According to GGA-PBEsol, UPt₂Sn(112̄0) surface (P6₃/mmc) (6.2 Å thick film) has a surface energy of 1.44 J/m2.
At the r²SCAN level, Pd₃Ge₄(112̄0) surface (R3̄m) (9.8 Å thick film) shows a surface energy of 0.95 J/m2.
At the GGA-PBEsol level, FeCo₃(100) surface (I4/mmm) (5.2 Å thick film) shows a surface energy of 2.92 J/m2.
According to PET-OMat-S (machine-learned potential), Sc₄Au₂AgGa(112̄0) surface (R3̄m) (4.7 Å thick film) has a surface energy of 1.04 J/m2.
At the SevenNet-0 (machine-learned potential) level, Au₂Ag₈In(110) surface (C2/m) (7.9 Å thick film) shows a surface energy of 0.85 J/m2.
According to GGA-PBEsol, Cu₂In(001) surface (Cmcm) (6.4 Å thick film) has a surface energy of 1.09 J/m2.
According to BEEF-vdW, La₂AgCu(110) surface (Pmc2₁) (7.3 Å thick film) (remark: doubtful: it includes the strain energy of another functional's geometry) has a surface energy of 0.95 J/m2.
According to r²SCAN, RhCo(110) surface (P4mm) (3.7 Å thick film) (remark: doubtful: it includes the strain energy of another functional's geometry) has a surface energy of 2.24 J/m2.
At the MACE-MPA-0 (machine-learned potential) level, the (110) surface of LaY4As5 (C2/m) (7.8 Å film) shows a surface energy of 1.38 J/m2.
According to r²SCAN, ScPt₂In(110) surface (P4/mmm) (17.0 Å thick film) has a surface energy of 0.92 J/m2.
At the GGA-PBEsol level, Y₂IrNi(100) surface (P2₁/m) (15.6 Å thick film) shows a surface energy of 1.05 J/m2.
At the SevenNet-l3i5+D3(BJ) (machine-learned potential) level, InGaSb₂(110) surface (Pmc2₁) (3.9 Å thick film) shows a surface energy of 0.47 J/m2.
At the GGA-PBEsol level, Heusler DyPd₂In(110) surface (4.7 Å thick film) shows a surface energy of 0.86 J/m2.
At the GGA-PBEsol level, CrTiCN(100) surface (P4mm) (10.3 Å thick film) shows a surface energy of 2.69 J/m2.
According to MACE-MPA-0 (machine-learned potential), TaMo₅(101̄0) surface (P3̄m1) (3.9 Å thick film) has a surface energy of 2.82 J/m2.
At the HSE06 level, the (010) surface of Zr3TiVN5 (Imm2) (8.9 Å film) (remark: not the ground state; doubtful: it includes the strain energy of another functional's geometry) shows a surface energy of 1.40 J/m2.
According to HSE06, RuCo₄Si₅(110) surface (P4/mmm) (8.0 Å thick film) (remark: doubtful: it includes the strain energy of another functional's geometry) has a surface energy of 1.09 J/m2.
According to r2SCAN+SOC, La₅PtZn₄(110) surface (P4/mmm) (10.5 Å thick film) (remark: doubtful: it includes the strain energy of another functional's geometry) has a surface energy of 0.81 J/m2.
According to HSE06, Mg₄Ag₅Bi(110) surface (P4/mmm) (9.5 Å thick film) (remark: doubtful: it includes the strain energy of another functional's geometry) has a surface energy of 0.69 J/m2.
According to GGA-PBEsol, the (101) surface of MgMo4Ir5 (P4/mmm) (11.0 Å film) has a surface energy of 3.18 J/m2.
At the SOGGA level, HgPb₂Br₄(001) surface (C2/m) (7.2 Å thick film) (remark: doubtful: it includes the strain energy of another functional's geometry) shows a surface energy of 0.15 J/m2.
At the PET-OMat-S (machine-learned potential) level, Co₃Ga₂Al(110) surface (P4/mmm) (8.0 Å thick film) shows a surface energy of 1.58 J/m2.
According to r2SCAN+D3(BJ)-ATM, the (110) surface of ScNbRuRh (F-43m) (13.4 Å film) has a surface energy of 2.01 J/m2.
According to r²SCAN, CoPtCu₄(101̄0) surface (P3̄m1) (9.0 Å thick film) has a surface energy of 1.77 J/m2.
At the SevenNet-l3i5 (machine-learned potential) level, CaNiSi₂(001) surface (Cmcm) (7.8 Å thick film) shows a surface energy of 1.04 J/m2.
At the r2SCAN+SOC level, LaPtGe₃(100) surface (I4mm) (9.0 Å thick film) shows a surface energy of 0.82 J/m2.
At the LDA level, the (110) surface of wolframite-type ScTaO4 (P2/c) (3.7 Å film) (remark: doubtful: it includes the strain energy of another functional's geometry) shows a surface energy of 1.40 J/m2.
At the PET-OMAD-S (machine-learned potential) level, ZnGeO₃(001) surface (Pnma) (7.5 Å thick film) shows a surface energy of 1.25 J/m2.
According to r2SCAN+SOC, the (010) surface of Ga2Al2NP3 (Cm) (3.7 Å film) has a surface energy of 0.66 J/m2.
At the MACE-MPA-0 (machine-learned potential) level, YWO₄(010) surface (Cmmm) (3.4 Å thick film) shows a surface energy of 0.93 J/m2.
According to HSE06, MgGa₂(110) surface (I4/mmm) (10.7 Å thick film) (remark: doubtful: it includes the strain energy of another functional's geometry) has a surface energy of 0.59 J/m2.
At the r2SCAN+D4 level, the (100) surface of Ag2InBS4 (I-4) (13.9 Å film) shows a surface energy of 0.83 J/m2.